DFT results

| Formula | System | Method | Remark | Shortest bond length Ti-O [Å] | Longest bond length Ti-O [Å] | Bond length Ti-O (to the adsorbate) [Å] |
|---|---|---|---|---|---|---|
| TiO2(001) (anatase, hydroxylated, terminal OH at 4.7 nm⁻²) | surface Ti atom (bonded to 4 O, and to O of the adsorbate; 1.6 Å below the adsorbate-free surface's top heavy atom) beside intact adsorbed butanal, coverage 0.78 per nm² | r2SCAN+rVV10 | the real surface's full reconstruction is left out; at best metastable, as a reacted form is lower; a bond of the surface opens | 1.75 | 1.96 | 1.86 |